First-principles data

At the r2SCAN + SOC level, holes in In2AsP in P-4m2 (remark: The undoped crystal's own electrons and holes change the coefficient by 10 μV/K or more up to 10¹⁸ per cm³ at 600 K and up to 10¹⁹ at 900 K, and the second set's often at heavier doping and lower temperature too. Those values hang on the gap, and on giving electrons and holes the same relaxation time. r2SCAN usually makes a gap too narrow. HSE06 gives these bands a gap of 0.81 eV) shows a highest power factor over relaxation time (with a coefficient of at least 100 microvolt per K, 300 K) of 7.7 ×10¹⁰ W/(m K² s) and a highest power factor over relaxation time (with a coefficient of at least 100 microvolt per K, 600 K) of 34 ×10¹⁰ W/(m K² s). According to HSE06 + SOC, CB electrons in monoclinic Ba2Mg2As2O in C2/m has a highest power factor over relaxation time (300 K) of 3.0 ×10¹⁰ W/(m K² s), a highest power factor over relaxation time (600 K) of 10 ×10¹⁰ W/(m K² s) and a highest power factor over relaxation time (900 K) of 23 ×10¹⁰ W/(m K² s).